When Ag substituting for Cu (site 3 of 3) in Cu5Si2S7 in P1 (1 in 10) is calculated with HSE06, the DOS within ~0.4 eV of E<sub>F</sub> is 0.335 states/eV per atom. When the Bi<sub>Ta</sub> defect in TaPt<sub>2</sub>Se<sub>6</sub> (tantalum platinum selenide) in P-3m1 (1 in 4) is calculated with vdW-DF3-opt1, the DOS within ~0.4 eV of E<sub>F</sub> is 0.244 states/eV per atom. When the Si<sub>Al</sub> defect in TiTa<sub>2</sub>AlC<sub>2</sub> (titanium tantalum aluminum carbide) in P6<sub>3</sub>/mmc (1 in 8) is calculated with r²SCAN+SOC, the DOS within ~0.4 eV of E<sub>F</sub> is 0.268 states/eV per atom. We ran PBEsol on the neutral V<sub>Sn</sub> defect (site 2 of 5) in Sn<sub>5</sub>Ge<sub>4</sub>Si in Cm (30-atom cell) and found that its DOS within ~0.4 eV of E<sub>F</sub> is 0.260 states/eV per atom. We ran r²SCAN+D4+SOC on a neutral N interstitial in Sr10Si10O in C2/m (42-atom cell) and found that its DOS within ~0.4 eV of E<sub>F</sub> is 0.226 states/eV per atom. We ran r²SCAN+rVV10 on In substituting for Sn (site 1 of 3) in TiFe6Sn6 in P6/mmm (1 in 18) (remark: not the ground state) and found that its DOS within ~0.4 eV of E<sub>F</sub> is 0.453 states/eV per atom, its spin polarization ratio near the Fermi energy is -22.31 %, its total magnetization of the cell is 46.56 Bohr magnetons and its maximum atom-resolved spin moment is 2.673 Bohr magnetons. We ran HSE06 on the neutral V<sub>Ni</sub> defect (14-fold site) in YCo<sub>4</sub>Ni<sub>8</sub> intermetallic in C2/m (26-atom cell) and found that its DOS within ~0.4 eV of E<sub>F</sub> is 0.261 states/eV per atom, its spin polarization ratio near the Fermi energy is -12.95 %, its total magnetization of the cell is 27.38 Bohr magnetons and its maximum atom-resolved spin moment is 2.171 Bohr magnetons. When Hf<sub>3</sub>VC<sub>4</sub> (hafnium vanadium carbide) in Pm-3m is calculated with HSE06, the DOS within ~0.4 eV of E<sub>F</sub> is 0.243 states/eV per atom. When the neutral V<sub>Rh</sub> defect in Ba<sub>3</sub>Rh<sub>2</sub>O<sub>7</sub> (barium rhodium oxide) in I4/mmm (24-atom cell) is calculated with HSE06, the DOS within ~0.4 eV of E<sub>F</sub> is 0.134 states/eV per atom, the spin polarization ratio near the Fermi energy is -48.21 %, the total magnetization of the cell is 7.056 Bohr magnetons and the maximum atom-resolved spin moment is 1.344 Bohr magnetons. When the Zr<sub>Ti</sub> defect (next to 3 Al, 12 Mn and 1 Ti) in Ti<sub>3</sub>Mn<sub>8</sub>Al intermetallic in P3m1 (1 in 9) is calculated with r²SCAN, the DOS within ~0.4 eV of E<sub>F</sub> is 1.055 states/eV per atom. We ran PBEsol on a neutral vanadium-on-Ir antisite defect in V<sub>6</sub>IrGa intermetallic in Pm-3 (32-atom cell) and found that its DOS within ~0.4 eV of E<sub>F</sub> is 0.942 states/eV per atom. When chromium gallium carbide MAX phase is calculated with HISS, the DOS within ~0.4 eV of E<sub>F</sub> is 0.295 states/eV per atom.